Simulation summary

r2SCAN+rVV10 run on Pca2_1 ZrO2 (011) slab in vacuum (8 cation layers), polarization along c, 1 NH2⁻ adsorbed on the positive surface and 1 H⁺ on the negative surface per 38 Å² cell (remark: not checked against measurements) finished: longitudinal surface stress along the 5.27 Å edge of the surface cell (negative if compressive) = -0.17 N/m, surface stress ⊥ 5.27 Å cell edge (+ tensile, − compressive) = 3.78 N/m, magnitude of the surface stress fxy (x along the 5.27 Å cell edge) = 0.07 N/m
r2SCAN+rVV10 run on slab model of the monoclinic Hf0.5Zr0.5O2 (110) surface (P21/c, free-standing, 8 cation layers), Hf and Zr ordered in alternating planes, 3 × (O → 2 F) per face per 38 Å² surface cell (remark: not checked against measurements) finished: longitudinal surface stress along the 5.27 Å edge of the surface cell (negative if compressive) = -0.63 N/m, surface stress ⊥ 5.27 Å cell edge (+ tensile, − compressive) = -1.63 N/m, magnitude of the surface stress fxy (x along the 5.27 Å cell edge) = 0.29 N/m